DFT results

DFT (r2SCAN) gives YNi3Au2 in P6/mmm (on the lattice of YNi3Cu2) a ⟨dNN⟩ of 2.489 Å and an average nearest-neighbor distance at the 6-coordinate Au site of 2.420 Å.
hybrid DFT (HSE06) gives AgInGa4S4Se4 in No. 111 (+2.25% shear deformation between [110] and [001]) a ⟨dNN⟩ of 2.399 Å, a distance from indium to the closest atom in its first coordination shell of 2.473 Å and a longest In bond length in the first coordination shell of 2.481 Å.
DFT (r2SCAN) gives MoNi in No. 51 (same cell size and shape as MoPt) a ⟨dNN⟩ of 2.716 Å and an average nearest-neighbor distance at the 12-coordinate Ni site of 2.770 Å.
DFT (r2SCAN) gives CuGa3Sb2Te2 in No. 115 (same cell size and shape as CuGa3As2Te2) a ⟨dNN⟩ of 2.513 Å and an average nearest-neighbor distance at the 4-coordinate Sb site of 2.543 Å.